{"compound": "distorted cubic TaN(100) without adsorbates", "system": "surface Ta atom (bonded to 5 N, and to P of the adsorbate; 0.6 Å below the adsorbate-free surface's top heavy atom) beside intact adsorbed PH3, adsorbed at an areal density of 0.65/nm²", "method": "RPBE ΔSCF on r2SCAN+rVV10 geometries", "remark": "its lab check passed, but had no case like this; the thin slab distorts; the surface is metastable, as it has a lower form; the slab is probably too thin, so it may be 0.4 eV off", "ΔBE(Ta 4f7/2) vs. the substrate peak [eV]": -0.25}
{"compound": "pristine Rh(111)", "system": "Ta atom (bonded to 5 F, and to Rh of the surface) of intact adsorbed TaF5, adsorbed at an areal density of 1.01/nm²", "method": "RPBE ΔSCF on r2SCAN+rVV10 geometries", "remark": "not checked against measurements; less sure for a transition metal in a compound", "Ta 4f7/2 BE shift from Ta with 5 bonded F neighbors in TaF5 vapor (WF of the adsorbate-free surface added) [eV]": -4.63}
{"compound": "β-Si3N4(0001) with 6.0 NH2 and 6.0 NH per nm²", "system": "Ta atom (in C6H20N4Ta; bonded to 4 N, and to N of the surface) of the adsorbed product of the step N-Ta(NMe2)4* + NH3 → N-Ta(NH2)(NMe2)3* + HNMe2 (earlier: Ta(NMe2)5 binds at N-H and loses NMe2 as HNMe2), coverage 0.67 per nm²", "method": "PBEsol ΔSCF on r2SCAN+rVV10 geometries", "remark": "not checked against measurements; the product may have lower forms; less sure for a transition metal in a compound", "core-level Ta 4f7/2 binding-energy shift (relative to Ta bonded to 5 N in gaseous Ta(NMe2)5) [eV]": -0.69}
{"compound": "bare C54-TiSi2(001)", "system": "Ta atom (in C12H29N3Ta; bonded to 3 N, and to 2 Si and Ti of the surface) of reacted Ta(NtBu)(NEt2)3 (split into C12H29N3Ta (on Si and Ti) and C4H10N (on Si and Ti)), coverage 0.64 per nm²", "method": "PBEsol ΔSCF on r2SCAN+rVV10 geometries", "remark": "not checked against measurements; the thin slab distorts; the surface is metastable, as it has a lower form; other products may be lower; less sure for a transition metal in a compound", "core-level Ta 4f7/2 binding-energy shift (relative to Ta bonded to 4 N in gaseous Ta(NtBu)(NEt2)3, after adding the adsorbate-free surface's work function) [eV]": -1.51}
{"compound": "surface of dried amorphous SiO2, with exposed Si atoms under strain and 1.4 free OH per square nanometre", "system": "Ta atom (bonded to 5 Cl, and to O of the surface) of intact adsorbed TaCl5, adsorbed at an areal density of 0.69/nm²", "method": "PBEsol ΔSCF on r2SCAN+rVV10 geometries", "remark": "not checked against measurements; one small patch, and a learned potential made the glass; the surface is metastable, as it has a lower form; at best metastable, as a reacted form is lower; a bond of the surface opens; less sure for a transition metal in a compound", "Ta 4f7/2 CLS relative to Ta coordinated to 5 Cl in an isolated TaCl5 molecule [eV]": -2.35}
{"compound": "clean (0001)-oriented α-Al2O3 surface", "system": "Ta atom (in C8H24N4Ta; bonded to 4 N, and to O of the surface) of reacted Ta(NMe2)5 (split into C8H24N4Ta (on Al and O) and C2H6N (on Al)), adsorbed at an areal density of 0.73/nm²", "method": "HSE06 ΔSCF on r2SCAN+rVV10 geometries", "remark": "not checked against measurements; other products may be lower; less sure, as electrons probably drifted into a level that the hole pulls down; less sure for a transition metal in a compound", "core-level Ta 4f7/2 binding-energy shift (relative to Ta bonded to 5 N in gaseous Ta(NMe2)5) [eV]": 1.70}
{"compound": "pristine W(110)", "system": "Ta atom (in Cl4Ta; bonded to 4 Cl, and to 4 W of the surface) of reacted TaCl5 (split into Cl4Ta (on W) and Cl (on W)), adsorbed at an areal density of 0.88/nm²", "method": "PBEsol ΔSCF on r2SCAN+rVV10 geometries", "remark": "not checked against measurements; other products may be lower; less sure for a transition metal in a compound", "Ta 4f7/2 BE shift from Ta with 5 bonded Cl neighbors in TaCl5 vapor (WF of the adsorbate-free surface added) [eV]": -4.86}
{"compound": "pristine Mo(110)", "system": "Ta atom (in C8H24N4Ta; bonded to 4 N, and to 2 Mo of the surface) of reacted Ta(NMe2)5 (split into C8H24N4Ta (on Mo) and C2H6N (on Mo)), adsorbed at an areal density of 0.89/nm²", "method": "RPBE ΔSCF on r2SCAN+rVV10 geometries", "remark": "not checked against measurements; other products may be lower; less sure for a transition metal in a compound", "core-level Ta 4f7/2 binding-energy shift (relative to Ta bonded to 5 N in gaseous Ta(NMe2)5, after adding the adsorbate-free surface's work function) [eV]": -1.07}
{"compound": "bare Ru(0001)", "system": "Ta atom (bonded to 5 N, and to 2 Ru of the surface) of intact adsorbed Ta(NMe2)5, coverage 0.99 per nm²", "method": "RPBE ΔSCF on r2SCAN+rVV10 geometries", "remark": "not checked against measurements; at best metastable, as a reacted form is lower; less sure for a transition metal in a compound", "core-level Ta 4f7/2 binding-energy shift (relative to Ta bonded to 5 N in gaseous Ta(NMe2)5, after adding the adsorbate-free surface's work function) [eV]": -0.10}
{"compound": "bare amorphous InGaZnO4", "system": "Ta atom (bonded to 5 N, and to O of the surface) of intact adsorbed Ta(NMe2)5, coverage 0.86 per nm²", "method": "PBEsol ΔSCF on r2SCAN+rVV10 geometries", "remark": "not checked against measurements; one small patch, and a learned potential made the glass; partly dissociated, with a bond stretched by over 18%; at best metastable, as a reacted form is lower; a bond of the surface opens; less sure for a transition metal in a compound", "core-level Ta 4f7/2 binding-energy shift (relative to Ta bonded to 5 N in gaseous Ta(NMe2)5) [eV]": 1.22}
{"compound": "bare RuAl(110)", "system": "Ta atom (bonded to 5 F, and to 2 Ru and Al of the surface) of intact adsorbed TaF5, coverage 1.00 per nm²", "method": "RPBE ΔSCF on r2SCAN+rVV10 geometries", "remark": "not checked against measurements; less sure for a transition metal in a compound", "Ta 4f7/2 BE shift from Ta with 5 bonded F neighbors in TaF5 vapor (WF of the adsorbate-free surface added) [eV]": -5.60}
{"compound": "pristine Cu(111)", "system": "Ta atom (bonded to 5 F, and to Cu of the surface) of intact adsorbed TaF5, adsorbed at an areal density of 1.14/nm²", "method": "RPBE ΔSCF on r2SCAN+rVV10 geometries", "remark": "not checked against measurements; less sure for a transition metal in a compound", "Ta 4f7/2 BE shift from Ta with 5 bonded F neighbors in TaF5 vapor (WF of the adsorbate-free surface added) [eV]": -4.27}